{"compound": "a free-standing (110) film of 5 cation layers cut from polar orthorhombic (Pmn21) HfO2", "system": "indexed on a 3.4 × 5.1 × 3.8 Å cell, bare", "method": "r2SCAN+rVV10", "remark": "not checked against measurements", "surface energy γ (mean of both faces) [J/m2]": 1.66, "ΔE_tot w.r.t. the bulk P21/c phase [meV per cation]": 593.0, "total energy of the corresponding bulk phase relative to the bulk m-phase (P21/c) [meV per cation]": 109.9, "magnitude of the vacuum-level offset between the two faces [eV]": 0.00}
{"compound": "substrate-free ZrO2 film 8 cation layers thick, cut parallel to the (112) plane of the tetragonal P42/nmc crystal", "system": "planes indexed in a 3.6 × 3.6 × 5.2 Å lattice, strained by -3% along both in-plane axes, bare surfaces", "method": "one-shot HSE06 on r2SCAN+rVV10 orbitals and geometries", "remark": "not checked against measurements; it may have no barrier to the lower form; only metastable", "surface energy γ (mean of both faces, relative to the equally strained crystal) [J/m2]": 1.51, "energy difference ΔE relative to the undeformed monoclinic (P21/c) bulk crystal [meV per cation]": 559.9}
{"compound": "free-standing Hf0.5Zr0.5O2 slab (parent phase: polar orthorhombic Pca21, orientation: (010), cation layers: 6)", "system": "polar c axis, layer-by-layer Hf/Zr ordering, no adsorbates", "method": "PBEsol on r2SCAN+rVV10 geometries", "remark": "not checked against measurements", "surface energy γ (mean of both faces) [J/m2]": 1.80, "ΔE_tot w.r.t. the bulk P21/c phase [meV per cation]": 553.9, "total energy of the corresponding bulk phase relative to the bulk m-phase (P21/c) [meV per cation]": 55.2, "magnitude of the vacuum-level offset between the two faces [eV]": 0.00}